Task: estimate the r2SCAN meta-GGA result for Ti at the fcc Cu Σ13(431)[$\bar{1}$11] STGB (taking the place of copper atoms, 1.02 solute atoms per square nanometre).
Answer: minimum Ti-Cu distance 2.55 Å, Bader-analysis charge state of the titanium solute (negative = electrons gained) 1.43 e and segregation-induced normal expansion of the grain boundary, relative to the undecorated boundary 0.03 Å